Ir4P3Sr (P4/mmm); DFT-r2SCAN; Bader volume averaged over Sr sites 18.1 Å^3; Bader volume averaged over Ir sites 17.7 Å^3; Bader volume averaged over P sites 15.4 Å^3
Zr3PN (Cmcm); DFT-r2SCAN; Bader volume averaged over Zr sites 15.1 Å^3; Bader volume averaged over P sites 22.4 Å^3; Bader volume averaged over N sites 12.5 Å^3
BaPtGa (P213); DFT-r2SCAN; Bader volume averaged over Ba sites 28.4 Å^3; Bader volume averaged over Pt sites 31.9 Å^3; Bader volume averaged over Ga sites 20.9 Å^3
Li4GaIrO6 (C2); DFT-r2SCAN; Bader volume averaged over Li sites 2.9 Å^3; Bader volume averaged over Ga sites 6.9 Å^3; Bader volume averaged over Ir sites 11.1 Å^3; Bader volume averaged over O sites 12.9 Å^3
Mg3CrPt12 (P4/mmm); DFT-r2SCAN; Bader volume averaged over Mg sites 4.9 Å^3; Bader volume averaged over Cr sites 9.3 Å^3; Bader volume averaged over Pt sites 18.1 Å^3
As2Ca2Ge (Cmc21); DFT-r2SCAN; Bader volume averaged over Ca sites 14.6 Å^3; Bader volume averaged over Ge sites 23.3 Å^3; Bader volume averaged over As sites 34.6 Å^3
C5H6OS (P212121); r2SCAN+rVV10; Bader volume averaged over C sites 10.8 Å^3; Bader volume averaged over H sites 6.4 Å^3; Bader volume averaged over O sites 13.6 Å^3; Bader volume averaged over S sites 24.6 Å^3
BiNaRbTl (R3m); r2SCAN+rVV10; Bader volume averaged over Rb sites 32.0 Å^3; Bader volume averaged over Na sites 11.3 Å^3; Bader volume averaged over Tl sites 47.1 Å^3; Bader volume averaged over Bi sites 60.6 Å^3
La3TiIn12 (P4/mmm); DFT-r2SCAN; Bader volume averaged over La sites 23.6 Å^3; Bader volume averaged over Ti sites 15.0 Å^3; Bader volume averaged over In sites 27.1 Å^3
CrTaZn (R-3m); DFT-r2SCAN; Bader volume averaged over Ta sites 16.8 Å^3; Bader volume averaged over Cr sites 12.6 Å^3; Bader volume averaged over Zn sites 13.8 Å^3
PtY4Zn (F-43m); DFT-r2SCAN; Bader volume averaged over Y sites 20.8 Å^3; Bader volume averaged over Pt sites 36.4 Å^3; Bader volume averaged over Zn sites 31.6 Å^3
AgLa5Pb3 (P63/mcm); DFT-r2SCAN; Bader volume averaged over La sites 26.7 Å^3; Bader volume averaged over Ag sites 29.0 Å^3; Bader volume averaged over Pb sites 43.6 Å^3